First-principles data

amorphous SiO2 with 4.1 OH per nm², reaction O-H* + HfCp(NMe2)3 → O-Hf(NMe2)3* + CpH (HfCp(NMe2)3 = (cyclopentadienyl)tris(dimethylamido)hafnium), 1.45 nm² cell, gas at 10 Pa; transition-state theory on optB88-vdW//r²SCAN+rVV10 (remark: r2SCAN+rVV10 missed its lab check on sticking probabilities; a lower path may exist; includes a surface proton's move; one patch of a glass that a learned potential made; the slab has a lower form; with estimated vibrations); log10 of the site-normalized net reaction rate in s⁻¹ at 150 °C, with competing channels neglected -6.5; log10 of the site-normalized net reaction rate in s⁻¹ at 250 °C, with competing channels neglected -5.7; log10 of the site-normalized net reaction rate in s⁻¹ at 350 °C, with competing channels neglected -5.6; log10 of the site-normalized net reaction rate in s⁻¹ at 450 °C, with competing channels neglected -5.5
gaseous BClI, name: chloroiodoboron; binary-encounter-Bethe (BEB) theory on Hartree-Fock orbitals with an ωB97M-V threshold (remark: not checked against measurements); total electron-impact ionization cross section Q_ion(10 eV) 0.256 Å²; total electron-impact ionization cross section Q_ion(12 eV) 0.905 Å²; total electron-impact ionization cross section Q_ion(15 eV) 2.34 Å²; total electron-impact ionization cross section Q_ion(20 eV) 4.87 Å²; total electron-impact ionization cross section Q_ion(30 eV) 7.89 Å²; total electron-impact ionization cross section Q_ion(50 eV) 9.86 Å²
0.25 ML O(hcp)/Ru(0001)-(2×2), reacted PhSH (split into C6H5S (on O and Ru) and H (on Ru)), 0.99 nm⁻² coverage; r²SCAN on r²SCAN+rVV10 geometries (remark: other products may be lower); work function with the adsorbate present 4.54 eV
aluminum (Al) (Fm3̄m), Mo_Al-H_i pair, periodic simulation cell of 108 sites; RPBE on rescaled r²SCAN geometries (remark: not checked against measurements; takes r2SCAN's k-mesh correction, which is too large for this functional); Eb of the most stable configuration found (Eb > 0 for attraction) 0.172 eV
B2 LuRh, r2SCAN-optimized geometry; HSE06 + Boltzmann transport with a constant relaxation time (remark: the same calculation in r2SCAN missed its lab check on Hall coefficients for a constant mean free path; the mean Hall coefficient's sign depends on the scattering that is assumed); ordinary Hall coefficient for ωcτ ≪ 1 at 295 K (RH < 0 for electrons) 2.96 ×10⁻¹⁰ m³/C
NH3 adsorbed on bare β-Ga2O3(010), coverage 0.73 per nm², intact; r²SCAN+rVV10 (remark: the surface is metastable, as it has a lower form); adsorption energy (negative if bound) -2.01 eV
reactant complex of the gas-phase reaction MoH2Cp2 + Si(OH)2(OSiH3)2 → MoH(OSi(OH)(OSiH3)2)Cp2 + H2, singlet; second reactant: a molecular model of a geminal silanol; surface modeled: silica; PBE0-D3(BJ)//ωB97X-D3(BJ) (remark: not checked against measurements); H(298 K) − ΣH(free reactants, 298 K) -49.7 kJ/mol
amorphous InGaZnO4 of low density (5.53 g/cm³), In atom (neighbours O at 2.08, 2.09, 2.10, 2.11 and 2.23 Å; nearest metal Zn at 3.12 Å; 4.37 Å from the defect) at an O vacancy holding one H (charge 0; as H on metal; the missing O was bonded to 3 In and 1 Ga; nearest metals Ga at 1.9 Å, In at 2.6 Å, In at 2.6 Å, In at 3.2 Å and Ga at 3.2 Å); HSE06 on r²SCAN geometries (remark: not checked against measurements; a learned potential made the glass; this method's Ga and In couplings were 30 to 70% too small in two measured radicals; the isotropic part lacks core polarization; this form is never the stable one in HSE06); ¹¹⁵In isotropic hyperfine coupling constant 25.4 MHz; ¹¹⁵In A-tensor principal value (smallest by absolute value) 23.7 MHz; principal hyperfine parameter Aii of ¹¹⁵In (second largest in magnitude) 23.8 MHz; ¹¹⁵In hyperfine coupling tensor principal component (largest in magnitude) 28.8 MHz